crystal  symmetry  functional  λ with SOC
NaCl-type HgPo  -  linear response in PBEsol, with spin-orbit coupling  1.09
ReTc3  Pm-3m  linear response in PBEsol, with spin-orbit coupling  1.12